Crystal  Space group  System  Method  Calculated band gap [eV]
AgCu₈  I4/mmm  (001) in-plane biaxial strain of +2.4%  optB88-vdW  0.00